Within r²SCAN+rVV10, orthorhombic BiSr$_{2}$GeSe$_{5}$ [Cmc2$_{1}$] is found to have a per-atom electron population of the occupied Bi(6s) states of 2.0, a mean energy of the filled bismuth 6s states measured from the Fermi level of -11.54 eV, a per-atom electron population of the occupied Bi(6p) states of 2.3, a per-atom electron population of the occupied Ge(4s) states of 1.5, a mean energy of the filled germanium 4s states measured from the Fermi level of -9.20 eV and a per-atom electron population of the occupied Ge(4p) states of 2.2.
monoclinic Na$_{3}$MnBO$_{7}$P [P2$_{1}$/m] was studied in r²SCAN+U, where its per-atom electron population of the occupied Mn(3d) states equals 4.9, its mean energy of the filled manganese 3d states measured from the valence band edge equals -3.21 eV, its per-atom electron population of the occupied B(2p) states equals 1.1, its mean energy of the filled boron 2p states measured from the valence band edge equals -4.25 eV, its per-atom electron population of the occupied P(3p) states equals 1.1 and its mean energy of the filled phosphorus 3p states measured from the valence band edge equals -5.63 eV.
tetragonal RhYLa$_{2}$Ca [P4/mmm] was studied in DFT-r2SCAN, where its per-atom electron population of the occupied La(5d) states equals 2.3, its mean energy of the filled lanthanum 5d states measured from the Fermi level equals -1.57 eV, its per-atom electron population of the occupied La(4f) states equals 0.2, its mean energy of the filled lanthanum 4f states measured from the Fermi level equals -1.85 eV, its per-atom electron population of the occupied Y(4d) states equals 1.7 and its mean energy of the filled yttrium 4d states measured from the Fermi level equals -1.44 eV.
Within DFT-r2SCAN, tetragonal InAu$_{5}$Ag$_{4}$ [P4/mmm] is found to have a per-atom electron population of the occupied Ag(4d) states of 9.9, a mean energy of the filled silver 4d states measured from the Fermi level of -4.66 eV, a per-atom electron population of the occupied Au(5d) states of 9.8, a mean energy of the filled gold 5d states measured from the Fermi level of -4.45 eV, a per-atom electron population of the occupied In(5s) states of 1.3 and a mean energy of the filled indium 5s states measured from the Fermi level of -5.95 eV.
tetragonal GaRuCr [I4mm] was studied in DFT-r2SCAN, where its per-atom electron population of the occupied Cr(3d) states equals 5.0, its mean energy of the filled chromium 3d states measured from the Fermi level equals -2.15 eV, its per-atom electron population of the occupied Ru(4d) states equals 7.4, its mean energy of the filled ruthenium 4d states measured from the Fermi level equals -2.64 eV, its per-atom electron population of the occupied Ga(4s) states equals 1.0 and its mean energy of the filled gallium 4s states measured from the Fermi level equals -7.55 eV.
hexagonal AuCuSr$_{2}$Sb$_{2}$ [P$\bar{6}$m2] was studied in r²SCAN+rVV10, where its per-atom electron population of the occupied Cu(3d) states equals 9.9, its mean energy of the filled copper 3d states measured from the Fermi level equals -3.38 eV, its per-atom electron population of the occupied Au(5d) states equals 9.8, its mean energy of the filled gold 5d states measured from the Fermi level equals -5.59 eV, its per-atom electron population of the occupied Sb(5s) states equals 1.7 and its mean energy of the filled antimony 5s states measured from the Fermi level equals -10.20 eV.
ScTiIr [P-62m] was studied in DFT-r2SCAN, where its per-atom electron population of the occupied Sc(3d) states equals 1.8, its mean energy of the filled scandium 3d states measured from the Fermi level equals -2.09 eV, its per-atom electron population of the occupied Ti(3d) states equals 2.9, its mean energy of the filled titanium 3d states measured from the Fermi level equals -1.96 eV, its per-atom electron population of the occupied Ir(5d) states equals 8.0 and its mean energy of the filled iridium 5d states measured from the Fermi level equals -3.12 eV.
Within DFT-r2SCAN, tetragonal Ga$_{6}$NiY [P4/mmm] is found to have a per-atom electron population of the occupied Ga(4p) states of 2.2 and a mean energy of the filled gallium 4p states measured from the Fermi level of -4.17 eV.
orthorhombic PtGd$_{3}$ [Pnma] was studied in DFT-r2SCAN, where its per-atom electron population of the occupied Gd(5d) states equals 2.1, its mean energy of the filled gadolinium 5d states measured from the Fermi level equals -1.70 eV, its per-atom electron population of the occupied Gd(4f) states equals 7.0, its mean energy of the filled gadolinium 4f states measured from the Fermi level equals -5.66 eV, its per-atom electron population of the occupied Pt(5d) states equals 8.9 and its mean energy of the filled platinum 5d states measured from the Fermi level equals -3.75 eV.
Within DFT-r2SCAN, tetragonal GaNb$_{5}$Si$_{2}$ [I4/mcm] is found to have a per-atom electron population of the occupied Nb(4d) states of 4.3, a mean energy of the filled niobium 4d states measured from the Fermi level of -2.28 eV, a per-atom electron population of the occupied Ga(4s) states of 1.1, a mean energy of the filled gallium 4s states measured from the Fermi level of -7.05 eV, a per-atom electron population of the occupied Ga(4p) states of 2.4 and a mean energy of the filled gallium 4p states measured from the Fermi level of -2.53 eV.
Within r²SCAN+U, triclinic VW$_{3}$P$_{6}$O$_{24}$ [P1] is found to have a per-atom electron population of the occupied V(3d) states of 3.0, a mean energy of the filled vanadium 3d states measured from the valence band edge of -2.28 eV, a per-atom electron population of the occupied W(5d) states of 3.2, a mean energy of the filled tungsten 5d states measured from the valence band edge of -5.94 eV, a per-atom electron population of the occupied P(3p) states of 1.0 and a mean energy of the filled phosphorus 3p states measured from the valence band edge of -7.18 eV.
NaSnBrF2 [P21/m] was studied in DFT-r2SCAN, where its per-atom electron population of the occupied Sn(5s) states equals 1.8, its mean energy of the filled tin 5s states measured from the valence band edge equals -3.98 eV, its per-atom electron population of the occupied Sn(5p) states equals 1.0, its mean energy of the filled tin 5p states measured from the valence band edge equals -3.54 eV, its per-atom electron population of the occupied Br(4p) states equals 5.5 and its mean energy of the filled bromine 4p states measured from the valence band edge equals -1.65 eV.
tetragonal InIr$_{4}$La$_{2}$Ge$_{3}$ [P$\bar{4}$m2] was studied in DFT-r2SCAN, where its per-atom electron population of the occupied In(5s) states equals 1.1, its mean energy of the filled indium 5s states measured from the Fermi level equals -6.30 eV, its per-atom electron population of the occupied In(5p) states equals 2.0, its mean energy of the filled indium 5p states measured from the Fermi level equals -3.98 eV, its per-atom electron population of the occupied Ge(4s) states equals 1.4 and its mean energy of the filled germanium 4s states measured from the Fermi level equals -9.39 eV.
zavaritskite (BiOF) [P4/nmm] was studied in DFT-r2SCAN, where its per-atom electron population of the occupied Bi(6s) states equals 1.8, its mean energy of the filled bismuth 6s states measured from the valence band edge equals -7.79 eV, its per-atom electron population of the occupied Bi(6p) states equals 1.2, its mean energy of the filled bismuth 6p states measured from the valence band edge equals -3.69 eV, its per-atom electron population of the occupied O(2p) states equals 5.0 and its mean energy of the filled oxygen 2p states measured from the valence band edge equals -2.18 eV.
Within r²SCAN+rVV10, tetragonal Tc(CO)$_{3}$(OH)·H$_{2}$O [I$\bar{4}$] is found to have a per-atom electron population of the occupied Tc(4d) states of 5.8, a mean energy of the filled technetium 4d states measured from the valence band edge of -1.94 eV, a per-atom electron population of the occupied H(1s) states of 0.3, a mean energy of the filled hydrogen 1s states measured from the valence band edge of -7.35 eV, a per-atom electron population of the occupied C(2p) states of 2.1 and a mean energy of the filled carbon 2p states measured from the valence band edge of -5.35 eV.
Within r²SCAN+rVV10, tetragonal K$_{2}$RbCsOBr$_{2}$ [I4mm] is found to have a per-atom electron population of the occupied O(2p) states of 5.4, a mean energy of the filled oxygen 2p states measured from the valence band edge of -0.40 eV, a per-atom electron population of the occupied Br(4p) states of 5.7 and a mean energy of the filled bromine 4p states measured from the valence band edge of -3.81 eV.